Calculated properties

At the r2SCAN level, Ag1 Si1 Sr1 [I-4m2, no. 119] shows a color coordinate L* of 78, an a* value of -8, a CIELAB b* of 14 and a C*ab of 16.

According to r2SCAN, Ca1 Ga2 Pd5 [Immm, no. 71] has a color coordinate L* of 81, an a* value of 0.00, a CIELAB b* of 0.00 and a C*ab of 0.00.

At the r2SCAN level, Ga4SnBi [F-43m] shows a color coordinate L* of 96, an a* value of 0.00, a CIELAB b* of 0.00 and a C*ab of 0.00.

According to r2SCAN, Al2 Ga3 Mg1 [Cmmm, no. 65] has a color coordinate L* of 95, an a* value of 1, a CIELAB b* of -2 and a C*ab of 2.

According to r2SCAN, In3 Pd2 Pt1 Y3 [P-62m, no. 189] has a color coordinate L* of 76, an a* value of 0.00, a CIELAB b* of 0.00 and a C*ab of 0.00.

According to r²SCAN+rVV10, Bi8 Co1 Pt3 [P2/m, no. 10] has a color coordinate L* of 83, an a* value of -1, a CIELAB b* of -2 and a C*ab of 2.

According to r2SCAN, Pt2 Sr2 Zn3 [C2/m, no. 12] has a color coordinate L* of 79, an a* value of 0.00, a CIELAB b* of 13 and a C*ab of 13.

According to r²SCAN+rVV10, AgAu2GaTe4 [I-42m] has a color coordinate L* of 50, an a* value of -7, a CIELAB b* of -9 and a C*ab of 11.

According to r2SCAN, terbium dodecaboride [Fm-3m, no. 225] has a color coordinate L* of 64, an a* value of -2, a CIELAB b* of -5 and a C*ab of 5.

According to r2SCAN, Hf1 Ni1 Pd1 Sn1 [F-43m, no. 216] has a color coordinate L* of 73, an a* value of 6, a CIELAB b* of 3 and a C*ab of 6.

At the r2SCAN level, Si3 Ti4 V1 [I4/mcm, no. 140] shows a color coordinate L* of 75, an a* value of 0.00, a CIELAB b* of -2 and a C*ab of 2.

At the r2SCAN level, LaNiSb2 [I4/mmm] shows a color coordinate L* of 75, an a* value of -5, a CIELAB b* of 6 and a C*ab of 8.

According to r2SCAN, Ga2 Pd9 Y1 [P4/mmm, no. 123] has a color coordinate L* of 80, an a* value of -1, a CIELAB b* of -4 and a C*ab of 5.

At the r2SCAN level, Ge1 Ir2 Sb1 [Pmc2_1, no. 26] shows a color coordinate L* of 76, an a* value of -1, a CIELAB b* of 1 and a C*ab of 2.

At the r2SCAN level, Pd7 Zn3 [C2/m, no. 12] shows a color coordinate L* of 83, an a* value of 0.00, a CIELAB b* of 3 and a C*ab of 3.

At the r2SCAN level, Mg2Pt9Cu [P4/mmm] shows a color coordinate L* of 86, an a* value of 1, a CIELAB b* of 4 and a C*ab of 4.